Calculated properties

formula, case, functional, remark, result
V_O in amorphous In-Zn-O (In:Zn = 1:5 at. ratio), 150-atom sample no. 6, DD-PBE0, a learned potential made the glass; not checked against measurements, long-range E_m from the lowest-energy site in the +2 charge state 1.16 eV
H_i in a-In-Ga-O (In:Ga = 1:5), 180-atom sample no. 4, r2SCAN, "a learned potential made the glass; the activation energy is too high, to judge by measurements", long-range E_m from the lowest-energy site in the +1 charge state 1.42 eV